Simulation summary

1. Ba2Mg4InSn3 (space group P-4m2): PET-OMat-S (machine-learned potential) softest optical mode frequency at q = 0 (negative if unstable) 11.43 cm^-1
2. In4BiS3 (space group I4/mmm, No. 139): PET-MAD-S 1.6 (machine-learned potential) softest optical mode frequency at q = 0 (negative if unstable) -75.42 cm^-1
3. Ag5Cu4 (space group I4/mmm, No. 139): PET-OMat-S (machine-learned potential) softest optical mode frequency at q = 0 (negative if unstable) 43.84 cm^-1
4. Co2Pt5Pd3Si5 (space group R3m): PET-OMat-S (machine-learned potential) softest optical mode frequency at q = 0 (negative if unstable) 35.34 cm^-1
5. Hf5Ti3W6 (space group Pm, No. 6): PET-OMat-S (machine-learned potential) softest optical mode frequency at q = 0 (negative if unstable) 47.82 cm^-1
6. Mg2FeH6 (space group Fm-3m, No. 225): MACE-MPA-0 (machine-learned potential) softest optical mode frequency at q = 0 (negative if unstable) 191.9 cm^-1
7. BaGa4O7 (space group Pmn2_1, No. 31): SevenNet-l3i5 (machine-learned potential) softest optical mode frequency at q = 0 (negative if unstable) 45.90 cm^-1
8. Pt2Ni3Si4 (space group P3m1, No. 156): PET-OMat-S (machine-learned potential) softest optical mode frequency at q = 0 (negative if unstable) 58.61 cm^-1
9. Ca3CrO6 (space group R3, No. 146): MACE-MPA-0 (machine-learned potential) softest optical mode frequency at q = 0 (negative if unstable) 134.6 cm^-1
10. Pb2Ca2SbBiSe (space group I4mm): PET-MAD-S 1.6 (machine-learned potential) softest optical mode frequency at q = 0 (negative if unstable) -54.25 cm^-1
11. SrPt2SnGe (space group P4/nmm, No. 129): PET-OMAD-S (machine-learned potential) softest optical mode frequency at q = 0 (negative if unstable) -37.46 cm^-1
12. beta-BaCu2S2, +3.6% shear strain between [001] and [100]: DFT (r2SCAN) (remark: doubtful: the differences between the cells may be largely numerical noise or rounding) softest optical mode frequency at q = 0 (negative if unstable) 66.54 cm^-1